First-principles data

compound & symmetry & case & functional & result \\
\hline
intermetallic Tc2Ru5Ir & Amm2 & Ir-193 Mossbauer data & r²SCAN & Ir IS vs. Ir metal 1.22 mm/s \\
intermetallic Ba2IrAu & P21/m & Ir-193 Mossbauer data & r²SCAN & Ir IS vs. Ir metal 2.38 mm/s \\
intermetallic Fe2Ni3Ir & P21/m & Ir-193 Mossbauer data & r²SCAN & Ir IS vs. Ir metal 0.77 mm/s \\
calcium iridium palladium phosphide Ca2IrPdP2 & Pmc21 & Ir-193 Mossbauer data & r²SCAN & Ir IS vs. Ir metal 0.60 mm/s \\
bismuth magnesium iridium oxide Bi2MgIrO6 & P21/c & Ir-193 Mossbauer data & r²SCAN & Ir IS vs. Ir metal -1.09 mm/s \\
potassium iridium fluoride KIrF5 & C2/c & Ir-193 Mossbauer data & r²SCAN & Ir IS vs. Ir metal -1.82 mm/s \\
barium iridium germanide BaIrGe2 & Cmcm & Ir-193 Mossbauer data & r²SCAN & Ir IS vs. Ir metal 0.25 mm/s \\
IrGaGe & F-43m & 193Ir Mössbauer spectrum & r²SCAN & Ir IS vs. Ir metal 0.72 mm/s; Ir quadrupole splitting 0.00 mm/s \\
intermetallic Rh2Ir2Pt & P-3m1 & Ir-193 Mossbauer data & r²SCAN & Ir IS vs. Ir metal 0.19 mm/s \\
Zr3Ni2IrZn3 & P-62m & 193Ir Mössbauer spectrum & r²SCAN & Ir IS vs. Ir metal 0.47 mm/s \\
intermetallic TiRhIrAl & F-43m & Ir-193 Mossbauer data & r²SCAN & Ir IS vs. Ir metal 0.69 mm/s; Ir quadrupole splitting 0.00 mm/s \\
ZrTi2NiIr2Al3 & Amm2 & Ir-193 Mossbauer data & r²SCAN & Ir IS vs. Ir metal 1.50 mm/s \\
Rh5IrGa6 & Immm & 193Ir Mössbauer spectrum & r²SCAN & Ir IS vs. Ir metal -1.13 mm/s \\
AgIrBr6 & C2/m & 193Ir Mössbauer spectrum & r²SCAN+rVV10 & Ir IS vs. Ir metal -1.47 mm/s \\
strontium iridium germanide Sr3Ir2Ge3 & Cmcm & Ir-193 Mossbauer data & r²SCAN & Ir IS vs. Ir metal 0.66 mm/s \\
La8Ir2Pt3 & C2/m & 193Ir Mössbauer spectrum & r²SCAN & Ir IS vs. Ir metal 3.67 mm/s \\
intermetallic Mg3MnIr2 & Fd-3m & Ir-193 Mossbauer data & r²SCAN & Ir IS vs. Ir metal 0.74 mm/s \\
intermetallic Sc3Ir2Ga4 & C2/m & Ir-193 Mossbauer data & r²SCAN & Ir IS vs. Ir metal 0.57 mm/s \\
intermetallic CaIrAl2 & Pnma & Ir-193 Mossbauer data & r²SCAN & Ir IS vs. Ir metal 0.91 mm/s \\
CrFe2Ir & I-4m2 & 193Ir Mössbauer spectrum & r²SCAN & Ir IS vs. Ir metal 1.16 mm/s \\
tantalum iridium telluride Ta2IrTe6 & C2/m & Ir-193 Mossbauer data & r²SCAN+rVV10 & Ir IS vs. Ir metal -0.53 mm/s \\
Sc4IrBi2 & I4/mcm & 193Ir Mössbauer spectrum & r²SCAN & Ir IS vs. Ir metal 2.11 mm/s \\
strontium iridium tantalum oxide Sr2IrTaO6 & Fm-3m & Ir-193 Mossbauer data & r²SCAN & Ir IS vs. Ir metal -2.03 mm/s; Ir quadrupole splitting 0.00 mm/s \\
sodium lead iridium oxide NaPb2IrO6 & R3 & Ir-193 Mossbauer data & r²SCAN & Ir IS vs. Ir metal 0.38 mm/s \\